Calculated properties

PBEsol gives YScCTe (space group P-3m1) (on the lattice of YScCSe) a ρab (phonon-limited, 300 K) of 23.32 μΩ cm, a phonon-limited resistivity along the c axis at 300 K of 100.1 μΩ cm, an electron-phonon interaction constant lambda of 0.213 and an electronic mean free path ℓ at 300 K of 10.94 nm. r2SCAN predicts that Fe3Ge (space group Fm-3m) (-1.2% uniaxial strain along [111]) has a lowest zone-centre optic mode frequency (negative when imaginary) of 193.7 cm⁻¹. revPBE0+SOC gives RbNaCdSnS4 (space group I-4) (remark: without LO-TO splitting) a highest phonon wavenumber at q = 0 (without LO–TO splitting) of 353 cm⁻¹. PET-OMAD-S+D3(BJ) (machine-learned potential) predicts that PtBr2ClI (space group C2/m) has an E_form of -0.53 eV per atom. rVV10 gives Ca2TeI2 (space group R-3m) an E_form of -1.87 eV per atom. r2SCAN+SOC gives Pt5Zn (space group C2/m) a density of states within about 0.2 eV of the Fermi energy of 0.871 states/eV per atom. PET-OMAD-S (machine-learned potential) predicts that TiNb2Mo3 (space group P4/mmm) has a lowest zone-centre optic mode frequency (negative when imaginary) of 72.24 cm⁻¹. r2SCAN+rVV10 predicts that SrPb2O2Br2 (space group C2/m) (on the lattice of SrPb2O2Cl2) has a mean distance to the closest neighbouring atom of 2.491 Å and a mean distance between the bromine site and the 2 closest atoms of 2.971 Å.